Simulation summary

Within DFT-r2SCAN, LiTaTeO6 (R3) is found to have an elastic shear modulus of 109 GPa and a Young's modulus of 253 GPa.
LaRhTl5 (P4/mmm, no. 123) was studied in DFT-r2SCAN, where its elastic shear modulus equals 27.9 GPa and its Young's modulus equals 73 GPa.